* gamma-nitrogen (N), at 4 GPa: TASK electron effective mass 1.39 m_e
* As2Ir2O7 (space group No. 227): r2SCAN meta-GGA density 8.787 g/cm³, mean distance to the nearest neighbour 2.023 Å, lattice constant a 9.923 Å, mean distance from the As site to its 2 nearest neighbours 2.148 Å
* AgGaS2 (space group No. 166), +2.25% shear strain between [11-20] and [1-100]: HISS calculated band gap 2.02 eV [measured: unstrained AgGaS2 (I-42d): band gap = 2.6 eV]
* ordered Mg0.8Hg0.2Te (space group No. 166): MS-PBEl formation energy -0.66 eV/atom
* Ga6AlN3As4 (space group No. 44), +1.12% shear strain between [010] and [001]: DFT (PBEsol) energy relative to the unstrained cell 0.407 meV/atom, shear stress 0.679 GPa
* Cu2HgGeOTe3 (space group No. 8): DFT (PBEsol) formation energy -0.20 eV/atom
* TiCr2AlC2 (space group No. 194), +2% uniaxial strain along [0001]: rVV10 magnetic moment 0.19 μB/atom
* Pt6AgAu (space group No. 123), +3% biaxial strain in the (001) plane: PET-OMat-S (machine-learned potential) volume 16.2 Å³/atom
* PbReF6 (space group No. 166): AM05 magnetic moment 0.38 μB/atom
* W3CrO12 (space group No. 8): DFT-LDA calculated band gap 0.97 eV
* Co5AlSi4 (space group No. 123): DFT (PBEsol) volume 10.6 Å³/atom
* W2Ti2Se3Te5 (space group No. 156): rev-vdW-DF2 density of states within about 0.4 eV of the Fermi level 0.442 states/eV per atom
* LaZnSbS (space group No. 166): HSE06 hybrid DFT calculated smallest direct gap 0.295 eV
* ZrWS3Se (space group No. 6): rev-vdW-DF2 calculated band gap 0.00 eV
* NdHI2 (space group No. 160): rVV10 (remark: not the ground state) volume 28.8 Å³/atom
* Mg4IrPtAl2 (space group No. 187): r2SCAN meta-GGA volume 17.5 Å³/atom